First-principles data

crystal  space group  functional  net magnetization [Bohr magnetons per atom]
Zn(OH)2  Cmc21  r2SCAN+D4  0.00